Sn3Ge3S4Se8, sheet by LDA (remark: doubtful: it includes the strain energy of another functional's geometry) -> alloy formation energy referenced to the corresponding Sn3S2Se4 and Ge3S2Se4 sheets 21.89 meV/atom